DFT results

substitutional In on the Ga site at the As-terminated ErAs(001)/GaAs(001) interface, 0.78×10¹⁴ cm⁻² by r2SCAN (remark: the Fermi level reaches a band edge; an idealized interface; this method failed its lab check on Si and Ge) => electron Schottky barrier height shift, doped minus undoped 0.00 eV
tetragonal HgCdTe2(001) [zincblende (100)] covered by fcc platinum(100) by r²SCAN+rVV10 (remark: this method failed a lab check: work of separation) => ideal work of separation (W_sep) 2.29 J/m2
tetragonal AlGaAs2(112) [zincblende (110)] covered by cubic niobium nitride (100) by r²SCAN+rVV10 => shortest distance across the interface 2.68 Å, interfacial dipole shift -1.78 eV
SiGe(001) with a MoPt2Si3 overlayer by r2SCAN => interface energy 0.51 J/m2
crystalline W on amorphous HfSiO4 with 2 O/nm² between them by r²SCAN with HSE06 band edges (remark: a learned potential made the glass; doubtful) => p-type barrier height 4.162 eV
cubic barium fluoride (111) covered by cubic thorium mononitride (100) by r²SCAN+rVV10 => shortest distance across the interface 2.51 Å, interfacial dipole shift 1.05 eV
β-Al1.25In0.25Ga0.5O3/β-AlGaO3 on β-Al1.25In0.25Ga0.5O3(010) by a dielectric-dependent hybrid + spin-orbit coupling => conduction band offset ΔE_c (positive if lower in β-Al1.25In0.25Ga0.5O3) 0.370 eV, theoretical band gap E_g of β-Al1.25In0.25Ga0.5O3 6.031 eV, theoretical band gap E_g of β-AlGaO3 6.285 eV
Pnma Ni2Si(100) on I-42d SiO2(110) by r²SCAN+rVV10 with HSE06 band edges (remark: this method failed a lab check: a barrier's change between two metals on one substrate) => n-type barrier height 3.68 eV, p-type barrier height 4.15 eV
CrB-type tantalum monoboride (010) contact to tetragonal potassium tetrafluoroaluminate (001) by r²SCAN+rVV10 with HSE06 band edges (remark: this method failed a lab check: a barrier's change between two metals on one substrate) => n-type barrier height 6.11 eV, p-type barrier height 3.59 eV
ruthenium(0001)/zinc metatitanate (10−14) (ilmenite structure) by r²SCAN+rVV10 => interfacial distance 1.60 Å
skutterudite iridium triarsenide (110)/orthorhombic barium metasilicate (001) heterojunction by r²SCAN+rVV10 with HSE06 band edges => valence band offset ΔE_v (positive if lower in BaSiO3) 3.69 eV, conduction band offset ΔE_c (positive if lower in BaSiO3) -2.04 eV
tetragonal CsAuCl3(112)/pyrochlore lanthanum zirconate (110) heterojunction by r²SCAN+rVV10 with HSE06 band edges => valence band offset ΔE_v (positive if lower in La2Zr2O7) 0.77 eV, conduction band offset ΔE_c (positive if lower in La2Zr2O7) -3.93 eV
gallium nitride (0001) with an α-FeSi2 overlayer by r2SCAN => interface energy 1.12 J/m2
monolayer MoSe2 on Mg(0001) by r²SCAN+rVV10 with HSE06 band edges (remark: this method failed a lab check: a barrier's change between two contacts, against spectra) => n-type barrier height 0.584 eV, p-type barrier height 1.221 eV
tetragonal CdZnTe2(001) [zincblende (100)] covered by monoclinic Ni3Sn4(001) by r²SCAN+rVV10 => shortest distance across the interface 2.40 Å, interfacial dipole shift -0.08 eV
Ga2AsP(001) with a zirconium dodecaboride overlayer by r2SCAN => interface energy 1.50 J/m2
Cc Cu2SiSe3(010) on P21/m ZrSe3(001) by r²SCAN+rVV10 with HSE06 band edges => valence band offset ΔE_v (positive if lower in ZrSe3) 0.03 eV, conduction band offset ΔE_c (positive if lower in ZrSe3) 0.50 eV
Pbcn W2C(010) on P63mc ZnO(10-10) by r²SCAN+rVV10 => shortest distance across the interface 1.97 Å, interfacial dipole shift 0.25 eV
R-3c InBO3(10-11) on R-3c Ga2O3(01-12) by r²SCAN+rVV10 => ideal work of separation (W_sep) 1.32 J/m2, shortest distance across the interface 1.95 Å, interfacial dipole shift -0.12 eV
tetragonal InGaSb2(100) [zincblende (110)] covered by orthorhombic distrontium silicide (100) by r²SCAN+rVV10 => ideal work of separation (W_sep) 1.27 J/m2, shortest distance across the interface 2.57 Å, interfacial dipole shift -2.53 eV
cubic boron arsenide (110) covered by cubic TmAu(110) by r²SCAN+rVV10 => shortest distance across the interface 2.64 Å, interfacial dipole shift -1.64 eV
4H-SiC channel with an a-Ga0.6Ba0.4O1.3 dielectric by r²SCAN with hybrid band edges (remark: a learned potential made the glass; this method failed a lab check: barrier for electrons) => conduction-band offset ΔE_c (Ga0.6Ba0.4O1.3 relative to 4H-SiC) -0.139 eV
orthorhombic potassium triselenide (110) covered by rhombohedral sodium lutetium sulfide (0001) by r²SCAN+rVV10 => ideal work of separation (W_sep) 0.56 J/m2, shortest distance across the interface 2.80 Å, interfacial dipole shift -1.19 eV
silicon carbide (100) [F-43m] covered by cubic MgAu(100) by r²SCAN+rVV10 => shortest distance across the interface 2.06 Å
silicon(110) with an osmium overlayer by r²SCAN with HSE06 band edges => n-type barrier height 0.27 eV, p-type barrier height 0.85 eV [expt.: Os on Si: Schottky barrier for electrons 0.7 eV (300 K, n-type; average where reported values spread)]
α-AlAsO4(0001) covered by silica(101) [P41212] by r²SCAN+rVV10 => ideal work of separation (W_sep) 2.53 J/m2, shortest distance across the interface 1.67 Å, interfacial dipole shift 2.61 eV
orthorhombic lanthanum chromite (110) covered by hexagonal aluminum nitride (11-20) by r²SCAN+rVV10 => ideal work of separation (W_sep) 2.18 J/m2, shortest distance across the interface 1.79 Å, interfacial dipole shift 1.56 eV
AlxGa1−xAs (x = 0.75)–AlP1−xSbx (x = 0.125) heterointerface, (110) orientation, at the in-plane lattice constant of GaAs0.25P0.75 by HSE06 + spin-orbit coupling => conduction band offset ΔE_c (positive if lower in Al0.75Ga0.25As) -0.156 eV, valence band offset ΔE_v (positive if lower in AlP0.875Sb0.125) 0.302 eV, theoretical band gap E_g of Al0.75Ga0.25As 1.469 eV, theoretical band gap E_g of AlP0.875Sb0.125 1.614 eV
trigonal silicon nitride (10-10)/cubic strontium titanate (110) heterojunction by r²SCAN+rVV10 with HSE06 band edges => valence band offset ΔE_v (positive if lower in SrTiO3) 1.92 eV, conduction band offset ΔE_c (positive if lower in SrTiO3) 4.73 eV
gallium phosphide (001) with a TaNi2 overlayer by r²SCAN with HSE06 band edges (remark: this method failed its lab check) => n-type barrier height 1.12 eV, p-type barrier height 1.11 eV
B in place of Si at the interface of β-Si3N4 on Si(111), 1.95×10¹⁴ per cm² by r2SCAN (remark: another sort of site lies lower; a nearly equal site gives another shift; an idealized interface; this method failed its lab check) => E_bulk − E_interface for a substitutional dopant on the Si site of β-Si3N4, with E_interface taken at the main interface site 2.08 eV
largely disordered HfPt deposited on a-HfO2 by r²SCAN with HSE06 band edges (remark: a learned potential made the glass; doubtful) => p-type barrier height 4.363 eV